DFT results

compound & case & method & remark & result \\
\hline
sapphire (aluminum(III) oxide) & N–C defect pair (NO–CO), charge 0, C1 symmetry, local vibrational mode: the only one & PBEsol at r²SCAN's lattice & its lab check passed, but had no case like this & ω_harm 955 cm⁻¹ \\
(001)-oriented polar orthorhombic ZrO2 (space group Pca2_1) between short-circuited (110)-oriented tungsten electrodes & 8 cation planes thick, bcc W strained to fit the film, abrupt single-domain model, polarization counted from cubic fluorite, with 1/2 H added for each outermost cation at its top interface & LDA on r²SCAN+rVV10 geometries & not checked against measurements; such voltages were far off in lab checks, mostly with the wrong sign & internal bias voltage at zero displacement field (top minus bottom electron barrier height) -0.09 V \\